formula	symmetry	system	method	remark	result	experiment
Sr4Mg4GaSn3	Pm, #6	-	DFT (r2SCAN)	-	volume 29 Å³/atom	-
MgMnVP2O8F2	P-1, #2	neutral vanadium self-interstitial, simulation box of 30 atoms	DFT (r2SCAN)	-	largest shift of a host atom 0.333 Å	-
NaAgF2	R-3m	Hg substituting for Na, 1 in 7	DFT (r2SCAN)	doubtful	net spin moment of the cell 0.481 μB; largest spin moment on one atom 0.109 μB	-
ZrIr6Al5	Cmmm	-	MACE-MPA-0 (machine-learned potential)	without LO-TO splitting	top optical phonon 375 cm-1	-
SrAg2Al2	I4/mmm, #139	(100) slab, 8.7-Å-thick slab	rev-vdW-DF2	-	work function 3.7 eV	-
W3Mo5	P4mm, #99	-	hybrid DFT (HSE06)	-	density of states within about 0.4 eV of the Fermi level 0.407 states/eV per atom	-
RuCo2PtAl4	P4/mmm, #123	-	MVS	-	density of states within about 0.4 eV of the Fermi level 0.371 states/eV per atom	-
Sr2MgAg	Fm-3m, #225	La substitutional on Sr (La_Sr), 1 out of 16	WC	-	density of states within about 0.4 eV of the Fermi level 0.821 states/eV per atom	-
Si7C5	Pm, #6	-	DFT (r2SCAN)	-	density of states within about 0.4 eV of the Fermi level 0.149 states/eV per atom	-
Ag2MnF6	C2/m, #12	O substitutional on F (O_F) (site 2 of 2), 16.7% O substitution	DFT (r2SCAN)	-	net spin moment of the cell 2 μB; largest spin moment on one atom 2.652 μB	-
HfCoSi2	Cmcm	(001) surface, 13.6 Å film	DFT (PBEsol)	-	density of states within about 0.2 eV of the Fermi level 0.493 states/eV per atom	-
TlCdInBr6	-	film, in (11-20) orientation,, about 10 Å thick, with iodine in place of the outermost bromine	DFT (PBEsol)	-	mean distance to the nearest neighbour 2.730 Å; height between the outermost atoms 10.99 Å; distance from a replaced site to the nearest atom of the rest of the film 2.739 Å	-
Ta2NbAg6	R-3m, #166	-	SOGGA	-	density of states within about 0.4 eV of the Fermi level 0.357 states/eV per atom; energy of mixing from NbAg2 and TaAg2 in the P6/mmm structure -0.750 meV/atom	-
fluorite-type CoSi2	-	Nb substitutional on Si (Nb_Si), 1 out of 16	hybrid DFT (HSE06)	-	substitution energy 0.6 eV	-
SrZnSn2	P21/m, #11	(110) slab, 9.8-Å-thick slab	DFT (PBEsol)	doubtful: the cells may differ in a second way, such as a distortion that only some of them made, so their differences needn't come from the stated change	work function 3.7 eV	-
CsRbSr2Cl6	Cmmm, #65	-	hybrid DFT (HSE06)	-	density 2.851 g/cm³; mean distance to the nearest neighbour 2.999 Å; lattice constant a 11.08 Å; lattice constant b 11.09 Å; lattice constant c 5.747 Å; mean distance from Cs to its 8 nearest neighbours 3.721 Å	-
CaNi4Sn2	I4/mcm, #140	Fe substitutional on Ni (Fe_Ni), 1 out of 16	DFT (r2SCAN)	doubtful	net spin moment of the cell 3.753 μB	-
LaY3Sc4O12	Pm, #6	Al substitutional on Sc (Al_Sc) (site 2 of 2), 1 out of 8	hybrid DFT (HSE06)	-	computed widest gap near the Fermi level 6.175 eV; computed gap between filled and empty levels 6.175 eV	-
Sr2Zn2In5Ga	Amm2, #38	-	DFT (r2SCAN)	-	volume 25 Å³/atom	-
Ru2Co3Al5	P4/mmm, #123	-	DFT (r2SCAN)	-	density of states within about 0.2 eV of the Fermi level 0.388 states/eV per atom	-
YPd2Si	P63/mmc, #194	(11-20) slab, 10.6-Å-thick slab	BLYP	-	computed band gap 0.0 eV	-
MnAu2Sn6	Immm, #71	(001) slab, 7.1-Å-thick slab	optB88-vdW	doubtful: it includes the strain energy of another functional's geometry	surface energy 0.6 J/m2	-
CrIr2	P-62m	(10-10) surface, 6.2 Å film	DFT (PBEsol)	-	surface energy 3.0 J/m2	-
Cs2SnHg2Te4	P-1, #2	neutral Hg antisite on the Sn site (Hg_Sn), 36 atoms per supercell, pure elements as reference	DFT (r2SCAN)	doubtful: it includes the strain energy of another functional's geometry	defect formation energy 0.5 eV	-
Pt2ZnAu	C2/c, #15	-	PET-OMAD-S (machine-learned potential)	-	shear modulus (Hill average) 37.97 GPa; Young's modulus (Hill average) 107.1 GPa; highest zone-centre vibration of the computed cell 179.2 cm⁻¹; energy of mixing from PtZn and PtAu in the Pmmn structure -7.782 meV/atom; Poisson's ratio (Hill average) 0.411; longitudinal speed of sound in a polycrystal 3.736 km/s	-
Cs2TiP2	Ibam	-	DFT-LDA	-	computed widest gap near the Fermi level 0.306 eV; computed gap between filled and empty levels 0.306 eV	-
K8Na3LiP4	Imm2, #44	-	DFT-LDA	doubtful: it includes the strain energy of another functional's geometry	energy of formation -0.4 eV/atom	-
Cr2Si2O7	C2/m, #12	neutral missing Si atom (V_Si), simulation box of 33 atoms	DFT-LDA	not the ground state	net spin moment of the cell 14 μB; largest spin moment on one atom 2.634 μB	-
Co4PtNi3	Pmma, #51	neutral missing Co atom (V_Co) (site 2 of 2), simulation box of 32 atoms	r2SCAN+rVV10	-	density of states within about 0.4 eV of the Fermi level 0.817 states/eV per atom; spin polarisation near the Fermi level -66.63 %; net spin moment of the cell 39.37 μB; largest spin moment on one atom 2.114 μB	-
SnPSe3	P21/c, #14	S substitutional on Se (S_Se) (site 2 of 3), 1 out of 24	r2SCAN0	-	computed widest gap near the Fermi level 3.273 eV; computed gap between filled and empty levels 3.273 eV	undoped SnPSe3 (P21/c): band gap 1.73 eV (single crystal)
Li2MnZrSe4	P2/m, #10	-	vdW-DF2	not the ground state	density of states within about 0.4 eV of the Fermi level 0.180 states/eV per atom; spin polarisation near the Fermi level 47.58 %; largest spin moment on one atom 4.323 μB	-
Rh2NiAl	P4/mmm	-	HISS	-	density of states within about 0.4 eV of the Fermi level 0.541 states/eV per atom	-